Calculations on one Ir atom on free-standing monolayer 1H-WSe2 with two neighbouring Se vacancies in the upper face with RPBE on r2SCAN+rVV10 geometries (remark: not checked against measurements; from below, a trap on the path costs more to leave) yield a penetration barrier from above, relative to the landing site of 3.31 eV and an Ea for penetration of the sheet from below, from the landing site of 0.19 eV.
With HSE06, we obtain for the Ge_Al defect in alpha-alumina (lowest-energy configuration for each charge state) (remark: not checked against measurements) a CTL (+1/-1) referenced to the valence band edge, cell volume changed hydrostatically by -1.5% of 5.773 eV, a CTL (+1/-1) referenced to the valence band edge, cell volume changed hydrostatically by +1.5% of 5.515 eV, a Fermi level above EV at which the stable charge state changes between +1 and -1, with -2% biaxial strain in the (001) plane of 5.932 eV, a Fermi level above EV at which the stable charge state changes between +1 and -1, with +2% biaxial strain in the (001) plane of 5.140 eV, a CTL (+1/-1) referenced to the valence band edge at -1% strain, uniaxial loading along [100] of 5.691 eV and a CTL (+1/-1) referenced to the valence band edge at +1% strain, uniaxial loading along [100] of 5.552 eV.